Computed values

* BHCl2 adsorbed on W(110): rev-vdW-DF2 minimum adsorbate–surface Cl–W distance 2.55 Å, minimum adsorbate–surface B–W distance 2.29 Å, minimum adsorbate–surface H–W distance 1.96 Å, Cl–B bond length in the adsorbate 1.89 Å, B–H bond length in the adsorbate 1.28 Å